DFT results

Calculations on Ag4ZnCdO8 (space group F-43m) with SevenNet-l3i5 (machine-learned potential) yield a minimum optical phonon frequency ω_min at the Γ point (imaginary modes negative) of -144.5 cm-1.

Calculations on HfO6Pb2Zr (space group P4/mmm) with MACE-MPA-0 (machine-learned potential) yield a minimum optical phonon frequency ω_min at the Γ point (imaginary modes negative) of -119.3 cm-1.

With GAM, we obtain for CdZn7 (space group Fm-3m) a minimum optical phonon frequency ω_min at the Γ point (imaginary modes negative) of 77.13 cm-1.

Calculations on Li2NiSr (space group Cmcm) with PET-OMat-S (machine-learned potential) yield a minimum optical phonon frequency ω_min at the Γ point (imaginary modes negative) of 63.03 cm-1.